When the reaction Ru(EtCp)(dmpd)* → Ru(EtCp)* + dmpd* on Ru(0001) precovered with 7.5 NH per nm² (1.59 nm² cell, dmpd: 2,4-dimethylpentadienyl) is calculated with optB88-vdW//rev-vdW-DF2 (remark: the same calculation in rev-vdW-DF2 missed its lab check on clean surfaces' barriers; the layer has a lower arrangement that the search missed; DFT didn't follow the whole path), the activation barrier from the adsorbed reactant is 1.76 eV and the energy of the transition state relative to the gas-phase reactant is 0.69 eV.

When an O atom (neighbours Ga at 1.81 Å (which has 4 O), Ga at 1.89 Å (5 O), Ga at 1.94 Å (5 O)) in non-crystalline Ga$_{2}$O$_{3}$ (defect-free, melt-quenched sample 5) is calculated with DFT-r2SCAN (remark: not checked against measurements; a learned potential made the glass), the initial-state O 1s binding-energy shift (relative to its element's mean in the defect-free film) is -0.73 eV.

We ran collision-limit rate theory on ωB97M-V//ωB97X-D3(BJ) on HfH$_{2}$Cl$_{2}$ + BH$_{3}$ → HfH$_{3}$Cl + BH$_{2}$Cl (gas-phase ligand exchange) (remark: not checked against measurements; no saddle was found, and the real rate may be far lower; the pair may be trapped as a complex) and found that its log10 of an upper bound on the rate constant in cm³ molecule⁻¹ s⁻¹ (100 °C, high-pressure limit) is -25.4, its log10 of an upper bound on the rate constant in cm³ molecule⁻¹ s⁻¹ (200 °C, high-pressure limit) is -21.9, its log10 of an upper bound on the rate constant in cm³ molecule⁻¹ s⁻¹ (300 °C, high-pressure limit) is -19.5 and its log10 of an upper bound on the rate constant in cm³ molecule⁻¹ s⁻¹ (400 °C, high-pressure limit) is -17.9.

We ran r2SCAN with HSE06 band edges on Rh$_{\mathrm{Zn}}$ in Zn$_{4}$SeS$_{3}$ (P$\bar{4}$3m) (ordered phase of the alloy) and found that its lowest stable charge is -1 e.

We ran HSE06 on r2SCAN geometries on α-phase Ga$_{2}$O$_{3}$ (space group R-3c) with 6.25% of the Ga atoms replaced by Sn (2.6×10²¹ cm⁻³) (periodically repeated neutral dopants, lattice constants fixed at the undoped r2SCAN values, no SOC) (remark: this method missed its lab check) and found that its Fermi level above the valence band edge is 6.052 eV, its optical effective mass of the electrons is 0.504 m_e and its unscreened plasma energy is 2.66 eV.

We ran rev-vdW-DF2 on the reaction cyclo[C(CH3)CH(O)CHCHCH]* → cyclo[C(CH3)CH(O)CHCCH]* + H* on Ir(100) (remark: this method missed its lab check) and found that its activation barrier from the adsorbed reactant is 0.84 eV.

We ran LAK on r2SCAN geometries on a Ga atom (bonded to 4 O; to 5 O without the defect; 3.74 Å from the defect) at an O vacancy holding two H (charge +2; as one H on metal and a hydroxyl; the missing O was bonded to 3 Ga; nearest metals Ga at 1.6 Å, Ga at 2.6 Å, Ga at 3.0 Å, Ga at 3.3 Å and Ga at 3.3 Å) in amorphous Ga-Zn oxide (Ga:Zn = 5:1) (remark: such values missed their lab check; a learned potential made the glass; the sign means little, as η is near 1) and found that its quadrupole coupling C_Q of ⁷¹Ga is -12.9 MHz.

We ran DFT-r2SCAN on the C54 TiSi$_{2}$(001)/N-terminated TiN(111) coincidence interface containing interstitial F (one solute atom per 1.38 nm², matched at 7:19 surface cells, rotated by 4.2°, TiN strained by -3.1% and -3.6%, with a the shortest axis and c the longest) (remark: not checked against measurements; an idealized interface, with no sites tried inside the TiN; on the faces it's nearly two separate defects; the fracture surfaces are metastable; may depend strongly on the coverage; the host has moments that may be an artifact; the conductor would break within itself first) and found that its free-surface segregation energy from an interstitial site in bulk TiSi2 (negative if bound) (solute on the TiN fracture surface) is -3.76 eV.

We ran PW6B95-D3(BJ)//ωB97X-D3(BJ) on the gas-phase abstraction Pt(acac)2 + O → Pt(CH$_{3}$C(O)CHC(CH$_{2}$)O)(acac) + OH (acac: acetylacetonate) (remark: the same calculation in ωB97M-V missed its lab check on transition metals' reaction enthalpies) and found that its reaction enthalpy at 298 K is -39.4 kJ/mol.

We ran r2SCAN + T-matrix and Boltzmann transport on Pb on In's site in bixbyite In2O3 (Ia-3) (C2-symmetric In site, charge +1, no free-carrier scattering, 1e20 defects/cm³) (remark: this method missed its lab check on dopants that give free carriers; the defect's scattering is probably a little low) and found that its mean phonon-defect scattering rate from the force-constant change alone (0.5 THz) is 0.0024 ns⁻¹, its mean phonon-defect scattering rate from the force-constant change alone (1 THz) is 0.037 ns⁻¹, its mean phonon-defect scattering rate from the force-constant change alone (1.5 THz) is 0.19 ns⁻¹, its mean phonon-defect scattering rate from the force-constant change alone (2 THz) is 0.62 ns⁻¹, its mean phonon-defect scattering rate from the force-constant change alone (3 THz) is 4.1 ns⁻¹ and its mean phonon-defect scattering rate from the force-constant change alone (4 THz) is 6.9 ns⁻¹.

We ran rev-vdW-DF2//r2SCAN+rVV10 on the reaction O-H* + (O)2SiH(NMe2)* → (O)3SiH* + HNMe2 (later ligand exchange; following O-H* + SiH(NMe2)3 → O-SiH(NMe2)2* + HNMe2 and then O-H* + O-SiH(NMe2)2* → (O)2SiH(NMe2)* + HNMe2; the grafted Si is bonded to two O of the surface) on hydroxylated α-Al$_{2}$O$_{3}$ (0001) with a bridging OH density of 15.3 nm⁻² (cell area 1.37 nm²) (remark: r2SCAN+rVV10 missed its lab check on barriers; a higher saddle may lie on the way; the by-product is still bonded) and found that its reverse barrier (from the adsorbed products) is 0.82 eV.

When aqueous Si(OH)2-Ge on an edge of a ten-atom cage cut from silicon and capped with H, as on a (100) face, with Si elsewhere (reactant state, dash marks the bond to be attacked) is calculated with ωB97M-V/SMD//B3LYP-D4, the Si-Ge Wiberg bond order (bond to the leaving group) is 0.89, the intrinsic atomic orbital charge on the central Si is 1.15 e, the intrinsic atomic orbital charge on the leaving Ge is -0.18 e, the HOMO energy is -8.875 eV and the LUMO energy (may be a diffuse state) is 0.431 eV.